{"formula": "BiInSeS2", "sg": "P21/m", "case": "neutral indium vacancy defect", "xc": "r²SCAN", "vacancy-induced change in total magnetic moment [μB]": 1}
{"formula": "RaAg2GeS4", "sg": "I-42m", "case": "neutral silver vacancy defect", "xc": "r²SCAN+rVV10", "vacancy-induced change in total magnetic moment [μB]": 0.00}
{"formula": "Ag2Al2Te3S", "sg": "C2", "case": "neutral silver vacancy defect", "xc": "r²SCAN+rVV10", "vacancy-induced change in total magnetic moment [μB]": 0.00}
{"formula": "La2Pd2Ge", "sg": "C2/c", "case": "neutral palladium vacancy defect", "xc": "r²SCAN", "vacancy-induced change in total magnetic moment [μB]": 0.00}
{"formula": "eulytite-type Bi4Ge3O12", "case": "neutral oxygen vacancy defect", "xc": "r²SCAN", "vacancy-induced change in total magnetic moment [μB]": 0.00}
{"formula": "BaCu2O2", "sg": "I41/amd", "case": "neutral oxygen vacancy defect", "xc": "r²SCAN", "vacancy-induced change in total magnetic moment [μB]": 0.00}
{"formula": "Ti2Co3Pt3", "sg": "Pmmm", "case": "neutral cobalt vacancy defect", "xc": "r²SCAN", "vacancy-induced change in total magnetic moment [μB]": -1.17}
{"formula": "Ga4GeSb2Te", "sg": "I-42m", "case": "neutral tellurium vacancy defect", "xc": "r²SCAN+rVV10", "vacancy-induced change in total magnetic moment [μB]": 0.00}
{"formula": "ordered Mg0.5Hg0.5Te", "sg": "I-42d", "case": "neutral mercury vacancy defect", "xc": "r²SCAN+rVV10", "vacancy-induced change in total magnetic moment [μB]": 0.00}
{"formula": "9R-BaRuO3", "case": "neutral oxygen vacancy defect", "xc": "r²SCAN", "vacancy-induced change in total magnetic moment [μB]": 0.08}
{"formula": "V4Ga2N", "sg": "I41/amd", "case": "neutral nitrogen vacancy defect", "xc": "r²SCAN", "vacancy-induced change in total magnetic moment [μB]": -3.75}
{"formula": "Ni2SiO4", "sg": "Fd-3m", "case": "neutral Ni vacancy", "xc": "r²SCAN+U", "vacancy-induced change in total magnetic moment [μB]": 0.85}